Calculated properties

formula; symmetry; case; functional; d(Ga–As) of the most stretched bond at tensile strain ε = 20% [Å]
GaAs (gallium arsenide); F-43m; ordered alloy with tin at a site fraction x = 1/8 on the gallium sublattice, Ga7SnAs8 (F-43m), uncharged cell, stretched in the [111] direction with all other strains free to relax; DFT (r2SCAN); 3.228